At the r2SCAN meta-GGA level, a neutral S vacancy (next to 2 Cu and 2 Pt) in PtCuPS2 (Cmc21) (30-atom cell) shows a mean outward relaxation of the nearest neighbours around the defect of 0.200 Å and a largest host-atom relaxation distance of 0.473 Å.

According to r2SCAN+SOC, the (010) surface of Pb6S5Te (C2/m) (12.8 Å film) (remark: doubtful: it includes the strain energy of another functional's geometry) has a surface energy per unit area of 0.26 J m⁻².

At the HSE06 hybrid DFT level, nitrogen on the sulfur site (NS) in rhombohedral Pd₃In₂S₂ (#166) (site fraction 1/8) shows an average DOS within approximately ±0.4 eV of the Fermi level of 0.302 states/eV per atom.

According to r2SCAN meta-GGA, a neutral N vacancy in Zr6N2O (Pnnm) (36-atom cell) has an average DOS within approximately ±0.4 eV of the Fermi level of 0.636 states/eV per atom.

According to WC, the (112̄0) surface plane of rhombohedral CsBr₃ (cesium tribromide) (#166) (16.0-Å-thick slab) has an electron affinity of 4.26 eV.

According to GGA-PBEsol, the (110) surface plane of tetragonal Zr₄VCN₄ (#107) (4.5-Å-thick slab) has an average DOS within approximately ±0.2 eV of the Fermi level of 0.559 states/eV per atom and a maximum atom-resolved spin moment of 0.000 μB.

At the DFT-LDA level, the (0001) surface plane of trigonal Co₂Si₃ (#164) (9.3-Å-thick slab) (remark: doubtful: a missing or small moment may come from starting with too little spin, or none) shows an average DOS within approximately ±0.2 eV of the Fermi level of 0.695 states/eV per atom.

According to r2SCAN meta-GGA, tin on the arsenic site (SnAs) in trigonal BaLaNi₂As₂ (#164) (site fraction 1/8) has an average DOS within approximately ±0.4 eV of the Fermi level of 0.677 states/eV per atom.

At the PET-OMat-S (machine-learned potential) level, orthorhombic ZrTiTaGe₂ (#65) shows a vt (polycrystal) of 3.141 km/s and a ΘD (elastic) of 400.1 K.

According to HSE06 hybrid DFT, Ca4AsBiO (I4mm) has a theoretical largest energy gap near the Fermi level of 1.745 eV and a theoretical energy gap between occupied and unoccupied states of 1.745 eV.

According to PBEsol+DMFT, the (110) surface plane of tetragonal Pt₂NiAg (#123) (5.8-Å-thick slab) has a maximum PM-phase persistent d-shell moment of 0.653 μB, a largest instantaneous d-electron local moment of 1.080 μB and a QP mass enhancement of 1.788.

According to HISS, the (110) surface plane of monoclinic HgZn₂S₃ (#4) (3.8-Å-thick slab) has an electron affinity of 3.19 eV.

According to HSE06 hybrid DFT, the neutral bismuth vacancy (VBi) in monoclinic MgMnBi₂S₄Cl₂ (#12) (supercell size: 30 atoms) (remark: not the ground state) has a theoretical largest energy gap near the Fermi level of 0.957 eV, a theoretical energy gap between occupied and unoccupied states of 0.000 eV, a cell spin magnetic moment of 12 μB and a maximum atom-resolved spin moment of 4.269 μB.

According to GGA-PBEsol, orthorhombic TiSiGe (#43) has a cell volume per atom of 14.7 Å^3/atom.

According to r2SCAN+SOC, the (001) surface plane of monoclinic Ni₄Au₂Si₇ (#12) (22.4-Å-thick slab) has an average DOS within approximately ±0.2 eV of the Fermi level of 0.301 states/eV per atom.

According to GGA-PBEsol, sulfur on the selenium site (SSe) (4-fold site) in orthorhombic BaMgCuSe₃ (#63) (site fraction 1/18) has an average DOS within approximately ±0.4 eV of the Fermi level of 0.607 states/eV per atom.

According to DFT-LDA, tin on the selenium site (SnSe) (site 2 of 3) in orthorhombic Cu₂CdSiSe₄ (#31) (site fraction 1/16) (remark: doubtful: it includes the strain energy of another functional's geometry) has a ΔE_sub of 2.24 eV.

At the MS0 level, tin on the silicon site (SnSi) in hexagonal Ge₅Si (#187) (site fraction 1/8) shows a theoretical largest energy gap near the Fermi level of 0.373 eV and a theoretical energy gap between occupied and unoccupied states of 0.373 eV.

At the r2SCAN+SOC level, the (100) surface plane of tetragonal LaIrSn₃ (#107) (9.5-Å-thick slab) shows a surface energy per unit area of 0.78 J m⁻².

According to N12, a neutral indium-on-lutetium antisite defect (InLu) in monoclinic Ba₂LuInSe₅ (#4) (supercell size: 36 atoms, reference: pure elements) (remark: doubtful: it includes the strain energy of another functional's geometry) has an energy of formation of 3.38 eV.

At the N12 level, iridium on the strontium site (IrSr) in tetragonal strontium titanate (site fraction 1/8) shows a cell spin magnetic moment of 3.001 μB and a maximum atom-resolved spin moment of 2.180 μB.

According to r2SCAN meta-GGA, the neutral sodium vacancy (VNa) in tetragonal NaAgIn₂Te₄ (#82) (supercell size: 32 atoms) has a mean outward relaxation of the nearest neighbours around the defect of -0.268 Å and a largest host-atom relaxation distance of 0.278 Å.

According to r2SCAN meta-GGA, cubic NbMnRuIr (#216) has an average DOS within approximately ±0.4 eV of the Fermi level of 0.259 states/eV per atom, a spin polarisation in the vicinity of the Fermi level of 28.02 % and a maximum atom-resolved spin moment of 4.052 μB.

According to GGA-PBEsol, monoclinic MgCu₃S₂Te₂ (#5) has a ΔHf of -0.32 eV atom⁻¹.